Simulation summary

crystal & space group & case & method & result \\
\hline
Ni2CoMoO6 & Pna21 & - & r²SCAN+U & density 5.69 g/cm³; energy above competing phases 29 meV/atom \\
Sc₂V₃Sb₄ & P6₃/mmc & - & r²SCAN+rVV10 & density 6.26 g/cm³; energy above competing phases 167 meV/atom; cohesive energy 4.32 eV/atom; states at Fermi level 0.25 per eV per atom \\
MgB₂C₆ & P2₁/c & - & the RPA on formation and cohesion (on r²SCAN's orbitals) & cohesive energy by the RPA 6.21 eV per atom; formation energy by the RPA -0.08 eV per atom \\
MgScNb₃VN₆ & P6₃22 & - & PBEsol & bulk modulus 279 GPa \\
Y₂SnSe₄ & Pnma & - & HSE06 & calculated band gap 2.01 eV \\
LiCdBi & Pnma & - & HSE06 with spin-orbit coupling & band gap by HSE06 with spin-orbit coupling 0.00 eV; inversion energy by HSE06 (negative if inverted) -0.67 eV \\
HfTi2N4 & Cmcm & - & r2SCAN & net moment 0.00 μB per atom \\
LiSiBO4 & Pc & - & r2SCAN & bulk modulus 101 GPa \\
YCu₃ScTc₃O₁₂ & R3̄ & - & r²SCAN+U+rVV10 & volume 10.7 Å³ per atom \\
CuCoIn₂Se₅ & P1 & - & r²SCAN+rVV10 & energy of formation -0.48 eV per atom \\
Al₆B & Pmmm & spin polarization neglected & r2SCAN & density 2.80 g/cm³; cohesive energy 3.90 eV/atom; states at Fermi level 0.342 per eV per atom \\
Cr₄Ti₅Si₃O₂₀ & C2 & - & r²SCAN+U & largest atomic moment 2.41 μB; magnetisation 0.00 T; lead of parallel spins over the best other order -79 meV per magnetic atom \\
α-ferric fluoride & - & - & r²SCAN+U & net moment 0.00 μB per atom \\
CoAl₂Mo₈S₂₀ & P3̄m1 & - & PBEsol & density 4.61 g/cm³; energy above competing phases 68 meV/atom; states at Fermi level 0.08 per eV per atom \\
K₄Cr₄Te₇Se & R3m & - & r²SCAN+rVV10 fit to orders, Monte Carlo & Curie temperature by the fit to orders 190 K \\
Zr₂TaB₂ & P4/mbm & spin polarization neglected & r2SCAN & density 8.93 g/cm³; cohesive energy 6.86 eV/atom; states at Fermi level 0.743 per eV per atom \\
Ba₂Fe₃O₇ & R3m & - & HSE06 & net moment 0.00 μB per atom \\
Zr2Mn3Ga & P63/mmc & - & r2SCAN & energy of formation -0.32 eV per atom \\
InGeF₇ & P2₁ & spin polarization neglected & r²SCAN+U+rVV10 & calculated least direct gap 4.40 eV \\
Fe₃PtAl₃Si & R3 & double counting: fixed, bands: pbesol, kelvin: 600 & PBEsol+DMFT at 600 K with a fixed double counting & magnetic ions' share of the states at the poorer edge of the gap by DMFT, taken as 0 if there is no gap or a wide band sets it 0.00 % \\
Fe4Mo3O14 & P42/mnm & - & r²SCAN+U & density 5.24 g/cm³; energy above competing phases 44 meV/atom \\
BaInReO6 & P-6c2 & temperature: 300 & PET-OMAD, anharmonic (SCPH), static frequency at 300 K, on a structure that the potential relaxed and DFT didn't & static frequency of the lowest optical mode at Γ at 300 K by SCPH in a learned potential 41 cm⁻¹ \\
Li₇Nb₁₂O₂₄ & P1̄ & - & r2SCAN & density 5.49 g/cm³; energy above competing phases 75 meV/atom; cohesive energy 6.23 eV/atom; states at Fermi level 0.14 per eV per atom \\
Nb₃Mn₃ZnSi₂ & Pnma & (121) surface plane & r2SCAN & work function 4.35 eV \\